DFT results

optB86b-vdW on r2SCAN geometries predicts that the point defect W_Ti in C1 N1 Ti2 [#141] (ordered alloy) (remark: not checked against measurements) has a solution energy of W relative to bulk W and bulk Ti of 2.38 eV.
r2SCAN+rVV10 on rescaled r2SCAN geometries predicts that the point defect Iᵢ in Rh [#225] (minimum-energy position, for HI decomposing to dissolved I and free H₂) (remark: not checked against measurements; the small cell strains the interstitial, raising its energy) has an E_sol (no ZPE) of 8.52 eV and a heat of solution with the ZPE correction calculated in r2SCAN of 8.55 eV.
r²SCAN gives F trapped at a vacancy of Os in OsAl [Pm-3m] (F next to 2 Al, including the vacancy's formation, F taken from HF with release of H2, removed Os referred to the pure element) (remark: not checked against measurements) an E_sol (no ZPE) of 2.30 eV and a zero-point-corrected energy of solution ΔE_sol of 2.22 eV.
DD-PBE0 on r2SCAN geometries gives Ca_i in amorphous SiO₂ (net charge +2, Fermi energy at midgap, cell average over ground-state sites) (remark: not checked against measurements; a learned potential made the glass) a solution energy relative to a free calcium atom of -4.86 eV.
PBEsol on r2SCAN geometries predicts that Mo on Al's site in CuAl2 [I4/mcm] (rich limits set by the pure elements or spontaneous vacancies, ignoring other compounds) (remark: not checked against measurements) has a solution energy of Mo under Cu-rich conditions, relative to bulk Mo of 0.61 eV and a solution energy of Mo under Al-rich conditions, relative to bulk Mo of 0.87 eV.
RPBE on r2SCAN geometries gives the point defect Ti_Mo in Mo1 N1 [#62] (remark: not checked against measurements; the perfect host can distort, which makes this less sure) a solution energy of Ti relative to bulk Ti and bulk Mo of -2.32 eV.
RPBE on r2SCAN geometries predicts that Y on Ni's site in NiSi [Pnma] (rich limits set by the pure elements or spontaneous vacancies, ignoring other compounds) (remark: not checked against measurements) has a solution energy of Y under Ni-rich conditions, relative to bulk Y of 3.15 eV and a solution energy of Y under Si-rich conditions, relative to bulk Y of 2.22 eV.
optB86b-vdW on r2SCAN geometries predicts that the point defect Ta_Re in Re [#194] (remark: not checked against measurements) has an impurity formation energy of Ta with μ_Ta = E_bulk(Ta) of 0.42 eV.
r2SCAN+rVV10 on r2SCAN geometries gives an extra Mo atom in phosphosilicate glass with one P to eight Si (net charge +3, Fermi energy at midgap, cell average over ground-state sites) (remark: not checked against measurements; the glass is a bond-switching model) a solution energy with bulk molybdenum as the reference state of 6.41 eV and a solution energy relative to a free molybdenum atom of 0.43 eV.
r²SCAN predicts that the point defect Al_W in W [#223] (lowest-energy inequivalent site) (remark: not checked against measurements) has an impurity formation energy of Al with μ_Al = E_bulk(Al) of 0.08 eV.
RPBE on r2SCAN geometries gives the point defect Co_Ta in Al1 C1 Ta2 [#194] (remark: not checked against measurements) a solution energy of Co relative to bulk Co and bulk Ta of 2.05 eV.
r2SCAN+rVV10 gives one H2O molecule in Al₃O₃N in non-crystalline form (guest in the most stable position of one cell, its centre 2.11 Å from the nearest atom of the empty glass, nearest guest–host pair H–O at 1.58 Å) (remark: not checked against measurements; a learned potential made the glass; for the intact gas, which may also react with the glass) a solution energy E_sol (gas-phase reference, negative = bound) of -0.22 eV and a ZPE correction to E_sol of 0.14 eV.
PBEsol on rescaled r2SCAN geometries predicts that O trapped at a vacancy of Sc in Al1 Sc1 [#221] (O with 2 Al and 3 Sc neighbors, including Sc vacancy formation, chemical potentials from gaseous O₂ for O and the pure element for Sc) (remark: not checked against measurements; a site further from the vacancy may bind it more) has an E_sol (no ZPE) of -3.36 eV and a heat of solution with the ZPE correction calculated in r2SCAN of -3.33 eV.
DD-PBE0 on r2SCAN geometries gives an extra Mg atom in low-density amorphous SiO₂ (net charge +2, Fermi energy at midgap, cell average over ground-state sites) (remark: not checked against measurements; the glass is a bond-switching model) a solution energy relative to a free magnesium atom of -2.79 eV.
DD-PBE0 on r2SCAN geometries predicts that an extra Rh atom in amorphous Al2O3 (charge -1, Fermi level at mid-gap, mean over cells' lowest sites) (remark: not checked against measurements; a learned potential made the glass) has a solution energy relative to a free rhodium atom of 0.07 eV.
r²SCAN predicts that an extra Cu atom in amorphous Zr2Al2O7 (charge 0, mean over cells' lowest sites) (remark: not checked against measurements; a learned potential made the glass; charge or spin leaves the guest in some cells; the glass settled further in some cells) has a solution energy with bulk copper as the reference state of 2.42 eV and a solution energy relative to a free copper atom of -1.47 eV.